[LAK on r²SCAN geometries] a-InGaZnO (In:Ga:Zn = 4:2:3), Ga atom (bonded to 4 O at 1.83 to 1.88 Å), pristine structure from quench run 3 (remark: such values missed their lab check; a learned potential made the glass): C_Q (e²qQ/h) of ⁷¹Ga = -12.2 MHz
[r²SCAN] Cu [Fm-3m], in shear on (111) along [-1-12], other stresses relaxed: deformation energy (1.4% strain in shear) = 0.3 meV atom⁻¹, deformation energy (3.5% strain in shear) = 1.8 meV atom⁻¹, deformation energy (7% strain in shear) = 7.6 meV atom⁻¹, deformation energy (10.5% strain in shear) = 18.2 meV atom⁻¹